DFT-PBEsol gives Hg4Se3S (space group P-43m) an excess enthalpy over a mechanical mixture of F-43m HgS and F-43m HgSe of 3.494 meV/atom.